Simulation summary

transition-state theory on r2SCAN+rVV10 gives the reaction Ru(tmm)(CO)2* + H2 → RuH(CO)2(tmm·H)* (and then RuC6H8O2 leaves to the gas) on amorphous HfO2 with 6.7 OH per nm², carrying the product of Ru(tmm)(CO)3 → Ru(tmm)(CO)2* + CO (1.19 nm² cell, gas at 10 Pa) (remark: not checked against measurements; one patch of a glass that a learned potential made) a log10 of the prefactor of the reaction from the adsorbed state in s⁻¹ (250 °C) of 12.0 and a log10 of the rate constant of the reaction from the adsorbed state in s⁻¹ (250 °C) of 4.8.
r2SCAN+rVV10 predicts that (cyclopentadienyl)tris(dimethylamido)zirconium adsorbed on a full inhibitor layer of (dimethylamino)trimethylsilane (bound by SiMe3(NMe2) + H* → SiC3H9* + C2H7N; 2.8 per nm²), less one molecule per cell, on amorphous SiO2 with 4.1 OH per nm² (1.45 nm² cell) (remark: not checked against measurements; one patch of a glass that a learned potential made; the slab has a lower form) has a molecular adsorption energy (negative if bound) of -0.74 eV.